DFT results

crystal & space group & system & method & remark & result \\
\hline
α-quartz silicon(IV) oxide & - & complex formed by a S atom occupying an O lattice site and a Mg atom occupying a Si lattice site, charge -2, atom: Mg with 3 O at 1.86 to 1.89 Å and 1 S at 2.37 Å, part of the defect & PBEsol ΔSCF on r2SCAN geometries & such values missed their lab check, which had only other elements; the frozen core may make Mg's shifts 10 to 20% too large & Mg 2p core-level binding energy shift relative to substitutional Mg on the Si site in charge state -2 0.29 eV \\
InGaZnO4 & P2/m & Ga on Zn's site next to Mg on Zn's site, Ga and Zn ordered in rows, charge +1, atom: Mg with 5 O at 1.96 to 2.20 Å, part of the defect & r2SCAN ΔSCF & such values missed their lab check, which had only other elements; the frozen core may make Mg's shifts 10 to 20% too large & Mg 2p core-level binding energy shift relative to substitutional Mg on the Zn site in charge state 0 0.36 eV; initial-state term of ΔE$_B$(Mg 2p) (reference: Mg on the Zn site, defect charge 0) 0.36 eV; final-state component of the Mg 2p CLS (vs. Mg_Zn with q = 0) 0.00 eV \\